gas-phase dissociation Nb(O)Et3 → NbEt3 + O | ωB97M-V//ωB97X-D3(BJ) (remark: not checked against measurements) | BDE at 0 K 7.71 eV
gas-phase dissociation La(NEtMe)2(OH) → La(NEtMe)2 + OH | r2SCAN-D4//ωB97X-D3(BJ) (remark: not checked against measurements) | BDE at 0 K 5.09 eV
the gas-phase dissociation Ru(CO)2(tBu-dad) → Ru(CO)2 + tBu-dad, tBu-dad: 1,4-di-tert-butyl-1,4-diazabutadiene | r2SCAN-D4//ωB97X-D3(BJ) (remark: not checked against measurements; a ground state's spin is unsure) | BDE at 0 K 3.04 eV
gas-phase dissociation NiH(iPr-amd) → NiH + iPr-amd, iPr-amd: N,N'-diisopropylacetamidinato | ωB97M-V//ωB97X-D3(BJ) (remark: not checked against measurements) | BDE at 0 K 2.95 eV
SeH–N(SiMe3)2 bond cleavage in gaseous SeH[N(SiMe3)2], releasing N(SiMe3)2, hmds: bis(trimethylsilyl)amido | PBE0-D3(BJ)//ωB97X-D3(BJ) (remark: not checked against measurements) | BDE at 0 K 2.51 eV
unimolecular decomposition of TaF4(NiPr2)(g) to TaF3(NiPr2)(g) and F(g) | ωB97M-V//ωB97X-D3(BJ) (remark: not checked against measurements) | BDE at 0 K 6.01 eV
gas-phase dissociation Mo(NCMe)2 → Mo(NCMe) + MeCN, NCMe: acetonitrile | CCSD(T)//ωB97X-D3(BJ) (remark: not checked against measurements) | BDE at 0 K 1.84 eV
cleavage of the Mn(CO)3–NH2 bond in gas-phase Mn(NH2)(CO)3 | r2SCAN-D4//ωB97X-D3(BJ) (remark: not checked against measurements; the double hybrid and the other functionals disagree) | BDE at 0 K 3.43 eV
gas-phase dissociation CoCp(CO)(CNMe) → CoCp(CO) + CNMe, CNMe: methyl isocyanide | r2SCAN-D4//ωB97X-D3(BJ) (remark: not checked against measurements; the double hybrid and the other functionals disagree) | BDE at 0 K 1.89 eV
Nb(tBu)F4(g) → NbF4(g) + tBu(g) | r2SCAN-D4//ωB97X-D3(BJ) (remark: not checked against measurements) | BDE at 0 K 1.96 eV
gas-phase dissociation BH(iPr)2 → B(iPr)2 + H | PBE0-D3(BJ)//ωB97X-D3(BJ) (remark: not checked against measurements) | BDE at 0 K 4.23 eV
gas-phase dissociation FeCpEt(CO)2 → FeCp(CO)2 + C2H5 | r2SCAN-D4//ωB97X-D3(BJ) (remark: not checked against measurements) | BDE at 0 K 1.61 eV
the gas-phase dissociation SiF3(OSiMe3) → SiF3 + OSiMe3 | CCSD(T)//ωB97X-D3(BJ) (remark: not checked against measurements) | BDE at 0 K 6.39 eV
gas-phase dissociation GaMe3(py) → GaMe3 + pyridine, py: pyridine | ωB97M-V//ωB97X-D3(BJ) (remark: not checked against measurements) | BDE at 0 K 0.76 eV
loss of the hfac ligand from gas-phase Pd(OH)(hfac) to give Pd(OH), hfac: hexafluoroacetylacetonato | r2SCAN-D4//ωB97X-D3(BJ) (remark: not checked against measurements) | BDE at 0 K 3.39 eV
gas-phase dissociation NbCl5(PMe3) → NbCl4(PMe3) + Cl | PBE0-D3(BJ)//ωB97X-D3(BJ) (remark: not checked against measurements) | BDE at 0 K 2.95 eV
the gas-phase dissociation SbMe2(tBu) → SbMe(tBu) + CH3 | CCSD(T)//ωB97X-D3(BJ) (remark: not checked against measurements) | BDE at 0 K 2.51 eV
gas-phase dissociation MnCp(CO)(PF3) → Mn(CO)(PF3) + Cp | PBE0-D3(BJ)//ωB97X-D3(BJ) (remark: not checked against measurements; a ground state's spin is unsure) | BDE at 0 K 3.60 eV
gas-phase dissociation YCl2(OSiMe3) → YCl2 + OSiMe3 | B2GP-PLYP-D3(BJ)//ωB97X-D3(BJ) (remark: not checked against measurements) | BDE at 0 K 5.87 eV
SiCl2(pyridine) → SiCl(pyridine) + Cl• (gas phase), py: pyridine | CCSD(T)//ωB97X-D3(BJ) (remark: not checked against measurements) | BDE at 0 K 4.11 eV
gas-phase dissociation Co(C2Me2)(CO)2(NO) → Co(CO)2(NO) + MeC≡CMe, C2Me2: 2-butyne | PBE0-D3(BJ)//ωB97X-D3(BJ) (remark: not checked against measurements) | BDE at 0 K 0.94 eV
WF6(thf) → WF5(thf) + F in the gas phase, thf: tetrahydrofuran | PBE0-D3(BJ)//ωB97X-D3(BJ) (remark: not checked against measurements) | BDE at 0 K 3.70 eV
the gas-phase dissociation P(OH)(OiPr)2 → P(OiPr)2 + OH | PBE0-D3(BJ)//ωB97X-D3(BJ) (remark: not checked against measurements) | BDE at 0 K 4.29 eV
gas-phase dissociation CoCp(vtms) → CoCp + SiMe3(vinyl), vtms: vinyltrimethylsilane | PBE0-D3(BJ)//ωB97X-D3(BJ) (remark: not checked against measurements) | BDE at 0 K 2.04 eV
the gas-phase dissociation Zr(NMe2)3(OSiH3) → Zr(NMe2)3 + SiH3O | r2SCAN-D4//ωB97X-D3(BJ) (remark: not checked against measurements) | BDE at 0 K 5.63 eV
gas-phase dissociation As(SMe)3 → As(SMe)2 + SMe | r2SCAN-D4//ωB97X-D3(BJ) (remark: not checked against measurements) | BDE at 0 K 2.34 eV
gas-phase dissociation GaBr3(NCMe) → GaBr2(NCMe) + Br, NCMe: acetonitrile | CCSD(T)//ωB97X-D3(BJ) (remark: not checked against measurements) | BDE at 0 K 3.80 eV
the gas-phase dissociation TiCl3(Me-amd) → TiCl2(Me-amd) + Cl, Me-amd: N,N'-dimethylacetamidinato | ωB97M-V//ωB97X-D3(BJ) (remark: not checked against measurements) | BDE at 0 K 3.16 eV
gas-phase dissociation Cr(C2Me2)(CO)4 → Cr(C2Me2)(CO)3 + CO, C2Me2: 2-butyne | r2SCAN-D4//ωB97X-D3(BJ) (remark: not checked against measurements; a ground state's spin is unsure) | BDE at 0 K 1.99 eV
gas-phase dissociation MnEt(CO)4 → Mn(CO)4 + C2H5 | ωB97M-V//ωB97X-D3(BJ) (remark: not checked against measurements; a ground state's spin is unsure) | BDE at 0 K 2.68 eV
the gas-phase dissociation Cu(acac)(C2Me2) → Cu(C2Me2) + acac, C2Me2: 2-butyne, acac: acetylacetonato | ωB97M-V//ωB97X-D3(BJ) (remark: not checked against measurements) | BDE at 0 K 4.53 eV
gas-phase dissociation LaCl2(NHtBu) → LaCl2 + NHtBu | CCSD(T)//ωB97X-D3(BJ) (remark: not checked against measurements) | BDE at 0 K 4.09 eV